First-principles data

According to GGA-PBEsol, NaBaSrO6Cl (#216) has a shear modulus (Hill average) of 55.15 GPa, a Young's modulus (Hill average) of 139.4 GPa, a highest zone-centre vibration of the computed cell of 655.3 cm⁻¹ and an energy of mixing from NaSr2O6Cl and NaBa2O6Cl in the Fm-3m structure of 12.68 meV/atom.

At the PET-OMat-S (machine-learned potential) level, VRu2IrO8 (Pm) shows a shear modulus (Hill average) of 102.8 GPa, a Young's modulus (Hill average) of 270.4 GPa, a highest zone-centre vibration of the computed cell of 721.5 cm⁻¹ and an energy of mixing from Ru3IrO8 and V3IrO8 in the P2/m structure of 16.31 meV/atom.